HSE06 predicts that a (100) slab of SnMgNa<sub>2</sub>Se<sub>4</sub> (I-4) (slab thickness = 10.3 Å) has a CBM depth below vacuum of 3.82 eV.

optB88-vdW gives GaCuHf<sub>4</sub>C<sub>2</sub> (P-6m2) a density of states within about 0.4 eV of the Fermi energy of 0.486 states/eV per atom.

MS0 gives the (100) surface of Si2C (I-4m2) (8.1 Å film) (remark: doubtful: it includes the strain energy of another functional's geometry) a surface energy σ of 1.74 J/m^2.

PBEsol gives NiCuPd<sub>8</sub>Fe (Cm) an average volume per atom of 13.8 Å³ per atom.